Calculated properties

CsTaTe3 in P63/mmc; r²SCAN; computed band gap 0.0 eV
Hf2 O8 Sn1 Zr1 in I-42m, No. 121; GW (G0W0 from PBEsol); computed band gap 5.3 eV
fluorite-type Al2Cu(110) surface, 8.1 Å thick; GGA-PBEsol; computed band gap 0.0 eV; vs measured: bulk Al2Cu (Al2Cu type, I4/mcm): band gap 0 eV (a metal, no gap)
Au1 Cu3 O2(0001) surface in R-3m, No. 166, 5.8 Å thick; WC; computed band gap 0.5 eV
C(110) surface in Fd-3m, No. 227, hydrogen-terminated film, 7.5 Å thick; HSE06@PBE; computed band gap 2.9 eV; vs measured: bulk C (diamond, Fd-3m): band gap 5.48 eV (0 K)
O1 S1 Sr2(11-20) surface in R-3m, No. 166, 7.9 Å thick; HSE06@PBE; computed band gap 3.2 eV
HP3-SiS2(110) surface, 11.7 Å thick; LDA; computed band gap 2.4 eV
karrooite (MgTi2O5) in Cmcm, (001) surface, 15.0 Å film; GGA-PBEsol; computed band gap 2.2 eV; vs measured: bulk MgTi2O5 (Cmcm): band gap 3.6 eV (298 K)
ordered Ge0.25Si0.75 in P2/m, No. 10; revTPSS; computed band gap 0.2 eV
Ba2 La1 O6 Ta1 in C2/m, No. 12; HSE06@PBE; computed band gap 5.4 eV
Bi1 Ge1 Sb1 Te4, two-dimensional (2D) nanosheet; HSE06; computed band gap 1.2 eV
Mg3 N6 Si1 Sn2 in P31m, No. 157; HSE06; computed band gap 1.0 eV